Simulation summary

Crystal & Symmetry & Functional & Cell volume per atom [Å^3/atom] \\
\hline
GaPbS & R-3m & r2SCAN+rVV10 & 25.2 \\